Within r²SCAN, IrBa8O2 (space group C2/m) is found to have a formation energy per atom of -1.09 eV per atom. FeSi2 (space group Cmce) was studied in r2SCAN+rVV10, where its formation energy per atom equals -0.31 eV per atom. Experiment gives it a formation enthalpy of -18.6 kcal/mol (298 K). Within r²SCAN, TaLa4N5 (space group I4) is found to have a formation energy per atom of -1.50 eV per atom. Within r²SCAN, Cu2GeTeS2 (space group Cmc21) is found to have a formation energy per atom of -0.29 eV per atom. Within r²SCAN, PdZrSi (space group Pnma) (without spin polarization) is found to have a formation energy per atom of -1.04 eV per atom. Zn3La4O9 (space group P21/c) was studied in GGA-PBEsol, where its formation energy per atom equals -2.66 eV per atom. Within r²SCAN, FeY3Ge3 (space group C2/m) is found to have a formation energy per atom of -0.81 eV per atom. Within r²SCAN, AlIr3Pr2 (space group P63/mmc) is found to have a formation energy per atom of -0.83 eV per atom. Within r²SCAN, Pt3La2Ge (space group R-3m) is found to have a formation energy per atom of -1.05 eV per atom. GaLa3Br3 (space group Pm-3m) was studied in r2SCAN+rVV10, where its formation energy per atom equals -1.61 eV per atom. W8GaLu7O32 (space group C2) was studied in r2SCAN+U, where its formation energy per atom equals -2.83 eV per atom. HgCd7In16Br32 (space group C2/m) was studied in HSEsol, where its formation energy per atom equals -0.78 eV per atom. Within r2SCAN+rVV10, chalcopyrite ZnSnAs2 (space group I-42d) is found to have a formation energy per atom of -0.25 eV per atom. In experiments on it, the formation enthalpy is -58.6 kJ/mol. NaBa3SbO6 (space group R-3c) was studied in r2SCAN+rVV10, where its formation energy per atom equals -2.59 eV per atom. Nb2HfB4 (space group Immm) was studied in r²SCAN, where its formation energy per atom equals -0.94 eV per atom. Ru7Ta (space group P-6m2) was studied in BEEF-vdW, where its formation energy per atom equals -0.09 eV per atom.